Computed values

Within rev-vdW-DF2, adsorbed cyclo[C(CH(CH$_3$)$_2$)CHCH$_2$C(CH$_3$)CHCH] on the Ru(0001) surface is found to have a net Bader charge of the adsorbate of -0.33 e, a work function change upon adsorption at one adsorbate per 1.59 nm² of -0.97 eV and a harmonic ν$_{max}$ of the adsorbate of 3086 cm⁻¹.